At the PET-OMat-S (machine-learned potential) level, AlBSb2 (I-42d) shows a mixing enthalpy with respect to P42/mnm AlSb and P42/mnm BSb of 156.6 meV/atom.